KTa0.5Nb0.5O3/CaHfO3 on LaGa0.25Sc0.75O3(001) by a dielectric-dependent hybrid + spin-orbit coupling (remark: this method failed a lab check: barrier for electrons) => electron barrier from the first layer into the second 3.011 eV
ZnTe/Cd0.625Mg0.375Se on ZnTe(001) by HSE06 + spin-orbit coupling => electron barrier from the first layer into the second -0.980 eV, hole barrier from the first layer into the second 1.050 eV, calculated first layer's gap 1.989 eV, calculated second layer's gap 2.059 eV
SrTiO3/KTaO3 on SrTiO3(001) by a dielectric-dependent hybrid + spin-orbit coupling (remark: this method failed a lab check: barrier for electrons) => electron barrier from the first layer into the second -0.121 eV
junction between Pb₀.₅Sr₀.₅HfO₃ and PbSnO₃, pseudomorphic on PbSnO₃(001) by a dielectric-dependent hybrid + spin-orbit coupling (remark: this method failed a lab check: barrier for electrons) => electron barrier from the first layer into the second -1.465 eV
BaTiO3/SrZrO3 on SrZrO3(001) by a dielectric-dependent hybrid + spin-orbit coupling (remark: this method failed a lab check: barrier for electrons) => electron barrier from the first layer into the second 1.953 eV
NaTa0.5Nb0.5O3/La0.5Bi0.5InO3 on BaTiO3(001) by a dielectric-dependent hybrid + spin-orbit coupling (remark: this method failed a lab check: barrier for electrons) => electron barrier from the first layer into the second 1.047 eV
In0.4375Ga0.5625P/In0.3125Al0.6875P on Al0.25Ga0.75As(001) by HSE06 + spin-orbit coupling => electron barrier from the first layer into the second -0.180 eV, hole barrier from the first layer into the second 0.314 eV, calculated first layer's gap 1.945 eV, calculated second layer's gap 2.079 eV
junction between YScO₃ and BiY₀.₅Ga₀.₅O₃, pseudomorphic on YScO₃(001) by a dielectric-dependent hybrid + spin-orbit coupling (remark: this method failed a lab check: barrier for electrons) => electron barrier from the first layer into the second -2.197 eV
junction between Al₀.₀₆₂₅Ga₀.₉₃₇₅As₀.₁₂₅Sb₀.₈₇₅ and AlSb₀.₆₈₇₅As₀.₃₁₂₅, pseudomorphic on InP(110) by HSE06 + spin-orbit coupling => electron barrier from the first layer into the second 0.021 eV, hole barrier from the first layer into the second 0.629 eV, calculated first layer's gap 0.530 eV, calculated second layer's gap 1.180 eV
junction between Al₀.₈₇₅In₀.₁₂₅P and Ga₀.₇₅In₀.₂₅P, pseudomorphic on GaAs(001) by HSE06 + spin-orbit coupling => electron barrier from the first layer into the second 0.415 eV, hole barrier from the first layer into the second -0.445 eV, calculated first layer's gap 1.949 eV, calculated second layer's gap 1.919 eV
InAs0.6875P0.3125/InAs on GaSb(001) by HSE06 + spin-orbit coupling => electron barrier from the first layer into the second -0.144 eV, hole barrier from the first layer into the second -0.066 eV, calculated first layer's gap 0.472 eV, calculated second layer's gap 0.263 eV
junction between Cd₀.₅Mg₀.₅S₀.₆₈₇₅Te₀.₃₁₂₅ and InP, pseudomorphic on InP(110) by HSE06 + spin-orbit coupling (remark: this method failed a lab check: barrier for electrons) => electron barrier from the first layer into the second -0.280 eV
junction between GaAs and In₀.₀₆₂₅Al₀.₉₃₇₅As₀.₉₃₇₅P₀.₀₆₂₅, pseudomorphic on GaAs(001) by HSE06 + spin-orbit coupling => electron barrier from the first layer into the second 0.101 eV, hole barrier from the first layer into the second 0.527 eV, calculated first layer's gap 1.304 eV, calculated second layer's gap 1.932 eV
MgS0.9375Se0.0625/Hg0.625Zn0.375S on GaAs(001) by HSE06 + spin-orbit coupling => electron barrier from the first layer into the second -1.957 eV, hole barrier from the first layer into the second -1.176 eV, calculated first layer's gap 4.348 eV, calculated second layer's gap 1.215 eV
junction between AlP₀.₁₈₇₅As₀.₈₁₂₅ and GaP₀.₁₂₅As₀.₈₇₅, pseudomorphic on GaAs(001) by HSE06 + spin-orbit coupling => electron barrier from the first layer into the second 0.064 eV, hole barrier from the first layer into the second -0.622 eV, calculated first layer's gap 1.959 eV, calculated second layer's gap 1.401 eV
MgS0.4375Se0.5625/Hg0.3125Zn0.6875Se on InP(001) by HSE06 + spin-orbit coupling => electron barrier from the first layer into the second -1.310 eV, hole barrier from the first layer into the second -1.207 eV, calculated first layer's gap 3.729 eV, calculated second layer's gap 1.212 eV
junction between Ge₀.₄₆₈₇₅Si₀.₅₃₁₂₅ and Ge₀.₆₈₇₅Si₀.₃₁₂₅, pseudomorphic on Ge(001) by HSE06 + spin-orbit coupling => electron barrier from the first layer into the second 0.221 eV, hole barrier from the first layer into the second -0.114 eV, calculated first layer's gap 0.646 eV, calculated second layer's gap 0.753 eV
junction between Ba₀.₅Sr₀.₅Sn₀.₅Ti₀.₅O₃ and Ba₀.₅Sr₀.₅Hf₀.₇₅Ti₀.₂₅O₃, pseudomorphic on Ba₀.₅Sr₀.₅Sn₀.₅Ti₀.₅O₃(001) by a dielectric-dependent hybrid + spin-orbit coupling (remark: this method failed a lab check: barrier for electrons) => electron barrier from the first layer into the second -0.523 eV
junction between YAlO₃ and Sr₀.₅Ca₀.₅Ti₀.₂₅Ge₀.₇₅O₃, pseudomorphic on YAlO₃(001) by a dielectric-dependent hybrid + spin-orbit coupling (remark: this method failed a lab check: barrier for electrons) => electron barrier from the first layer into the second -2.785 eV
junction between InP and In₀.₈₁₂₅Al₀.₁₈₇₅As₀.₉₃₇₅P₀.₀₆₂₅, pseudomorphic on InP(001) by HSE06 + spin-orbit coupling => electron barrier from the first layer into the second -0.182 eV, hole barrier from the first layer into the second -0.401 eV, calculated first layer's gap 1.384 eV, calculated second layer's gap 0.801 eV
junction between Al0.1875In0.8125P and Ga0.1875In0.8125P, pseudomorphic on Ga0.1875In0.8125P(110) by HSE06 + spin-orbit coupling => electron barrier from the first layer into the second -0.207 eV, hole barrier from the first layer into the second -0.094 eV, calculated first layer's gap 1.826 eV, calculated second layer's gap 1.524 eV
junction between β-In0.5Al0.5GaO3 and β-In0.5Al1.5O3, pseudomorphic on β-In0.5Al1.5O3(2̄01) by a dielectric-dependent hybrid + spin-orbit coupling => electron barrier from the first layer into the second 0.874 eV, calculated first layer's gap 4.788 eV, calculated second layer's gap 6.111 eV
junction between Al₀.₅Ga₀.₅As₀.₈₁₂₅Sb₀.₁₈₇₅ and Ga₀.₈₁₂₅In₀.₁₈₇₅As, pseudomorphic on GaAs(110) by HSE06 + spin-orbit coupling => electron barrier from the first layer into the second -0.365 eV, hole barrier from the first layer into the second -0.046 eV, calculated first layer's gap 1.468 eV, calculated second layer's gap 1.057 eV
junction between β-Ga1.75Al0.25O3 and β-Al1.25In0.25Ga0.5O3, pseudomorphic on β-Ga1.75Al0.25O3(010) by a dielectric-dependent hybrid + spin-orbit coupling => electron barrier from the first layer into the second 0.494 eV, calculated first layer's gap 5.310 eV, calculated second layer's gap 5.965 eV
Al0.125Ga0.875As0.625P0.375/GaAs0.75P0.25 on GaAs(110) by HSE06 + spin-orbit coupling => electron barrier from the first layer into the second -0.095 eV, hole barrier from the first layer into the second -0.113 eV, calculated first layer's gap 1.676 eV, calculated second layer's gap 1.468 eV
junction between Ge₀.₇₈₁₂₅Si₀.₂₁₈₇₅ and Ge₀.₅₉₃₇₅Si₀.₄₀₆₂₅, pseudomorphic on Si₀.₂₅Ge₀.₇₅(001) by HSE06 + spin-orbit coupling => electron barrier from the first layer into the second -0.210 eV, hole barrier from the first layer into the second 0.131 eV, calculated first layer's gap 0.938 eV, calculated second layer's gap 0.860 eV
CdS0.1875Se0.5Te0.3125/Hg0.25Zn0.75Te on GaSb(001) by HSE06 + spin-orbit coupling => electron barrier from the first layer into the second 0.700 eV, hole barrier from the first layer into the second -0.621 eV, calculated first layer's gap 1.200 eV, calculated second layer's gap 1.279 eV
junction between Al₀.₈₇₅Ga₀.₁₂₅As₀.₁₈₇₅Sb₀.₈₁₂₅ and GaSb₀.₈₇₅As₀.₁₂₅, pseudomorphic on GaSb(110) by HSE06 + spin-orbit coupling => electron barrier from the first layer into the second -0.602 eV, hole barrier from the first layer into the second -0.451 eV, calculated first layer's gap 1.443 eV, calculated second layer's gap 0.390 eV
Al0.75Ga0.25As/AlAs0.9375P0.0625 on GaAs(001) by HSE06 + spin-orbit coupling => electron barrier from the first layer into the second -0.157 eV, hole barrier from the first layer into the second 0.183 eV, calculated first layer's gap 1.961 eV, calculated second layer's gap 1.987 eV
AlAs0.1875Sb0.8125/Al0.375Ga0.625Sb on In0.125Ga0.875Sb(001) by HSE06 + spin-orbit coupling => electron barrier from the first layer into the second -0.044 eV, hole barrier from the first layer into the second -0.340 eV, calculated first layer's gap 1.368 eV, calculated second layer's gap 0.983 eV
AlN/GaN on GaN(0001) by HSE06 + spin-orbit coupling => electron barrier from the first layer into the second -1.370 eV, calculated first layer's gap 5.080 eV, calculated second layer's gap 3.223 eV [expt.: the interface of AlN with GaN: conduction band offset = 1.75 eV (in size, approximate value)]
Al0.0625Ga0.9375As/In0.0625Ga0.9375As0.875P0.125 on GaAs(001) by HSE06 + spin-orbit coupling => electron barrier from the first layer into the second -0.050 eV, hole barrier from the first layer into the second 0.003 eV, calculated first layer's gap 1.373 eV, calculated second layer's gap 1.327 eV